According to scalar-relativistic ωB97M-V, the lutetium–tungsten neutral-atom pair in isolation (lowest electronic state found, head-on collision, by centre-of-mass energy) (remark: not checked against measurements; lacks spin-orbit coupling, which matters here) has an internuclear separation at closest approach for E = 1 eV of 1.950 Å, an internuclear separation at closest approach for E = 3 eV of 1.831 Å, an internuclear separation at closest approach for E = 10 eV of 1.643 Å, an internuclear separation at closest approach for E = 30 eV of 1.434 Å and an internuclear separation at closest approach for E = 100 eV of 1.189 Å.

At the HSE06 on r²SCAN geometries level, an O atom (neighbours Zn at 1.92 Å (which has 4 O), In at 2.09 Å (5 O), In at 2.13 Å (5 O); 2.6 Å from the defect) at an O vacancy (charge +1; the missing O was bonded to 2 In, 1 Ga and 1 Zn; nearest metals In at 1.8 Å, In at 2.1 Å, Ga at 2.1 Å, Zn at 2.7 Å and In at 3.1 Å) in amorphous InGaZnO4 (remark: a learned potential made the glass) shows a local s spin magnetization inside the PAW sphere of 0.010 electrons and a p-projected spin density integrated over the atomic PAW sphere of 0.046 electrons.